DFT results

crystal  space group  method  atomization energy per atom [eV atom⁻¹]  measured
Ru (ruthenium)  #194  PBEsol  7.77  Ru (hexagonal, P63/mmc): cohesive energy 6.74 eV per atom